First-principles data

| Compound | Symmetry | Method | R2SCAN gap without the coupling [eV] |
|---|---|---|---|
| orthorhombic C$_3$Ca$_2$ | No. 43 | DFT-r2SCAN | 1.36 |
| Bi2InS4Cl | C2/m | DFT-r2SCAN | 1.95 |
| C6H18N2O10Te2V2 | P21/c | DFT-r2SCAN | 3.21 |
| orthorhombic Cl$_5$GeRb | No. 44 | DFT-r2SCAN | 3.17 |
| hexagonal BF$_3$Mg$_3$O$_3$ | No. 176 | DFT-r2SCAN | 6.42 |
| monoclinic AtCl$_4$Rb$_5$ | No. 12 | DFT-r2SCAN | 3.96 |
| tetragonal AcBiO$_4$ | No. 88 | DFT-r2SCAN | 1.61 |
| rhombohedral As$_2$CaGa$_2$ | No. 166 | DFT-r2SCAN | 0.18 |